| formula | method | energy change from the start [eV] |
|---|---|---|
| Si: silicon with 1 As and 1 B added, and 1 Si removed, in charge state −1, structure 458d4e | PBEsol | -0.44 |